the metathesis reaction ScBr3 + SiCl4 → ScBr2Cl + SiBrCl3 in the gas phase was studied in ωB97X-D3(BJ), where its reacting Sc-Br bond length in reactant 1 equals 2.41 Å, its MBO of the reacting Sc–Br bond in reactant 1 equals 1.12, its Hirshfeld charge of Sc in the first reactant equals 0.59 e, its r(Si-Cl) for the reacting bond of reactant 2 equals 2.02 Å, its MBO(Si–Cl) for the reacting bond in the second reactant equals 1.25 and its Hirshfeld charge of the silicon atom in the second reactant equals 0.34 e.